DFT results

According to PBEsol (partly with r2SCAN force constants) + T-matrix and Boltzmann transport, Be_C in 4H-SiC (4H polytype, Be displaced from the quasi-cubic C site into a vacancy-interstitial-like configuration, q = +4, defect density 1e20 cm^-3, without phonon-carrier scattering, within the RTA at 300 K) (remark: the same calculation in r2SCAN missed its lab check on dopants that give free carriers; the defect's scattering is probably a little low; from a small supercell, whose images affect the defect strongly) has a phonon frequency at 50% cumulative lattice thermal conductivity of 2.6 THz and a Λph at 50% cumulative κph of 1800 nm.

At the RPBE//r2SCAN+rVV10 level, the etch step *HfF5 + *O + HF(g) + H2O(g) → *HfF5-F + *O-H + H2O(g) (HF splitting its H-F bond over HfF5 and O, with H2O as the proton's relay) on amorphous HfO2 surface with an F coverage of 6.7 nm⁻² (at a site where one Hf atom starts bonded to F at 1.89, F at 2.06, F at 2.09, F at 2.15, F at 2.16, O at 1.96 Å, 1.19 nm² cell) (remark: not checked against measurements; a better way to the gas may need less; one patch of a glass that a learned potential made; one site of one small amorphous model; the surface is metastable, as it has a lower form) shows a desorption energy of the product molecule of 0.62 eV.

At the B2GP-PLYP-D3(BJ)//ωB97X-D3(BJ) level, gaseous ZrOI (name: iodooxozirconium) (remark: not checked against measurements) shows a VIE of 6.98 eV, a first adiabatic ionization energy of 6.99 eV and an adiabatic electron affinity of 1.54 eV.

At the HSE06+rVV10 on r2SCAN+rVV10 geometries level, a single W adatom on free-standing monolayer h-BN with one B monovacancy under 2% biaxial tensile strain (as adsorbed, periodic sheet model with 71 atoms) shows a HOMO energy referenced to vacuum at the atom-bearing face of -4.59 eV and a lowest unoccupied level relative to vacuum on the atom side of -1.69 eV.

According to a collision-limit estimate on PBE0-D3(BJ), the gas-phase reaction Bi(SiH3)3 → Bi(SiH3)2 + SiH3 (remark: not checked against measurements) has a log₁₀ of the upper-bound high-pressure-limit rate coefficient in s⁻¹ at 200 °C of -6.1, a log₁₀ of the upper-bound high-pressure-limit rate coefficient in s⁻¹ at 300 °C of -1.8 and a log₁₀ of the upper-bound high-pressure-limit rate coefficient in s⁻¹ at 400 °C of 1.1.

According to rev-vdW-DF2, the W(110) surface reaction step WBr5(s) + SiH3(s) → WBr4(s) + SiH3Br(s), with (s) denoting an adsorbed surface species (remark: this method puts whole depositions too far uphill) has a reaction energy with each species adsorbed separately of -0.10 eV.

At the harmonic transition-state theory on RPBE//rev-vdW-DF2 level, HCl(a) → Cl(a) + H(a) on the Mo(110) surface predosed with oxygen to a coverage of 10.7 atoms/nm² (A = 1.12 nm²) (remark: an adsorbed state may be short-lived; the layer has a lower arrangement that the search missed; the saddle is mainly another motion than the bond's breaking) shows a log10 of the rate constant of the forward reaction in s⁻¹ at 200 °C of 8.4, a log10 of the rate constant of the forward reaction in s⁻¹ at 300 °C of 9.2 and a log10 of the rate constant of the forward reaction in s⁻¹ at 400 °C of 9.7.

According to DFT (PBEsol), Zr on In's site in ZnInGaO4 (R3m) (ordered model, charge +1) (remark: its small supercell probably lowers the symmetry) has an on-site spring constant k_min of zirconium in the most compliant direction of 11.3 eV/Å², an on-site force constant of Zr along the intermediate principal axis of 21.0 eV/Å² and an on-site force constant of Zr along the stiffest direction of 21.0 eV/Å².